First-principles data

overlayer of O atoms on β-Mo2N(001) (mixed Mo/N termination), 1.08 nm² of surface per periodic cell | optB88-vdW//rev-vdW-DF2 (remark: not checked against measurements; the surface itself rearranges) | mean formation energy per adsorbate (13.0 per nm², against O2(g)): -2.99 eV
amorphous indium zinc oxide with an atomic In:Zn ratio of 1:1, O atom (bonded to 3 In and 1 Zn at 1.92 to 2.26 Å), defect-free, melt-quenched sample 4 | LAK on r²SCAN geometries (remark: such values missed their lab check; a learned potential made the glass; the sign means little, as η is near 1) | quadrupole coupling C_Q of ¹⁷O: -1.58 MHz
clean (110) GaP, reaction AsH3(g) → AsH2* + H* (dissociative adsorption; AsH2 goes to the Ga atom and H to the P atom) at two bonded surface atoms (bare Ga and bare P), calculated in a cell of 1.25 square nanometers | RPBE//r²SCAN+rVV10 (remark: not checked against measurements) | adsorption energy before reaction (negative if bound): -0.10 eV | reaction energy (from the separated reactants to the product): -0.39 eV
a-InGaZnO4 (low density, 5.24 g/cc), Zn atom (with a share of the trapped electrons; neighbours O at 1.95, 1.97 and 1.99 Å; nearest metal Ga at 2.44 Å; 1.52 Å from the defect) at an O vacancy (charge 0; the missing O was bonded to 2 Ga and 1 Zn; nearest metals Zn at 1.5 Å, Ga at 1.5 Å, Ga at 2.6 Å, In at 3.3 Å and In at 3.8 Å) | r2SCAN (remark: not checked against measurements; a learned potential made the glass; includes a lasting rearrangement of the glass; with the core hole its sign may differ) | initial-state Zn 1s binding-energy shift (relative to its element's mean in the defect-free film): 0.15 eV | initial-state Zn 1s binding-energy shift (relative to the same atom without the defect): 0.33 eV
carbon at the Σ7 (111) twist boundary in face-centered cubic copper, site of lowest segregation energy, one solute atom per 1.16 nm² | r2SCAN | shortest C-Cu distance from the solute: 1.93 Å | Bader charge of the C solute: -0.97 e | Voronoi volume of the C solute: 7.6 Å³
silver (Fm-3m, No. 225), free-standing [111] NW (diameter 0.77 nm), 19 atoms per unit cell, T = 300 K, transport along the wire axis | r2SCAN (remark: not checked against measurements) | ballistic conductance: 5.83 G₀ | ballistic conductance per cross-sectional area: 0.977 ×10¹⁵ S/m² | ratio to the bulk's ballistic conductance per area: 1.13 | ratio to the bulk's conductivity (at the same constant relaxation time): 0.800
ZrB2 (P6/mmm), AlB2-type structure, in shear on (11-22) along [-1-123], other stresses relaxed | r2SCAN | volume change (at 42% shear strain): 10.2 %
adatom of Au on free-standing monolayer WS2 (2H) under 2% biaxial compression | HSE06 (remark: such sites, shapes and spins missed their lab check) | height of the Au atom above the sheet's outer atomic plane (charge 0): 2.40 Å | Bader charge of the Au atom (charge 0): -0.07 e | net spin moment (charge -1): 0.0 μB | distance from the Au atom to its nearest neighbour, S (charge -1): 2.88 Å | height of the Au atom above the sheet's outer atomic plane (charge -1): 2.30 Å | Bader charge of the Au atom (charge -1): -0.36 e
gaseous GeHCl, name: chlorogermylene | B2GP-PLYP-D3(BJ)//ωB97X-D3(BJ) | vertical ionization energy: 9.58 eV
the reaction Ta(N(CH3)2)5(NH)* → Ta(N(CH3)2)5* + NH* on N-terminated ε-TaN(10-11) | harmonic transition-state theory on r²SCAN+rVV10//rev-vdW-DF2 (remark: the same calculation in rev-vdW-DF2 missed its lab check on barriers) | log10 of the forward rate constant in s⁻¹ (200 °C): 8.1 | log10 of the forward rate constant in s⁻¹ (300 °C): 8.9 | log10 of the forward rate constant in s⁻¹ (400 °C): 9.5 | log10 of the backward rate constant in s⁻¹ (300 °C, per site at unit coverages): 2.1
AlHf (Cmcm, No. 63), interstitial carbon atom | LAK + defect scattering theory (remark: not checked against measurements) | residual resistivity in the dilute limit (averaged over directions): 14.0 μΩ cm per at.%
first intermediate (INT1) of the SiF3-OSi(OH)3 + OH⁻ reaction in water (Si–O bond cleavage, cluster model of SiO2), 3 further explicit waters, etchant at 1 mol/L, associative path; at this point: adduct | ωB97M-V/SMD//B3LYP-D4 | Si-O Wiberg bond order (bond to the leaving group): 0.69 | intrinsic atomic orbital charge on the central Si: 2.00 e | intrinsic atomic orbital charge on the leaving O: -1.03 e
gas-phase reaction ZnMe2 + H2S → ZnMe(SH) + CH4 | ωB97M-V//PBE0-D3(BJ) (remark: not checked against measurements) | reaction enthalpy at 298 K: -109.5 kJ/mol | Gibbs energy of reaction at 298 K and 1 bar: -110 kJ/mol | Gibbs energy of reaction at 500 K and 1 bar: -110 kJ/mol | Gibbs energy of reaction at 700 K and 1 bar: -110 kJ/mol
Hf0.75Zr0.25O2, polar orthorhombic Pca21 structure, O sublattice 4.69% vacant with no charge compensation, σ = 0, Hf24Zr8O61 SQS (one configuration), monodomain, direction 1 = longest axis, direction 3 = +P defined from the fluorite structure | LDA (remark: not checked against measurements) | elastic constant C11: 401 GPa | elastic constant C22: 389 GPa | elastic constant C33: 355 GPa | elastic constant C23: 132 GPa | elastic constant C13: 131 GPa | elastic constant C12: 169 GPa
4H-silicon carbide (P6_3mc, No. 186), silicon-site titanium, 4H polytype, charge -1, spin 1/2, on the quasi-cubic site of Si, about C1 symmetry, nucleus: C with 3 Si at 1.84 to 1.85 Å and 1 Ti at 2.12 Å, 2.12 Å from the atom with the most spin | r²SCAN on HSE06 geometries (remark: not fully relaxed; sensitive to the k-mesh; in a test radical the isotropic part was over 25% off the all-electron value) | isotropic ¹³C hyperfine coupling a: -12.0 MHz | axial ¹³C hyperfine coupling b (A∥ = a + 2b): -0.74 MHz
Zn/Ti co-substituted wurtzite GaN with cation-site fractions of 8.33% Zn and 8.33% Ti, film orientation (0001), -2% biaxial strain, Ga40Zn4Ti4N48 simulation cell, one quasi-random structure | PBEsol (remark: not checked against measurements) | electromechanical coupling kt²: 0.7 %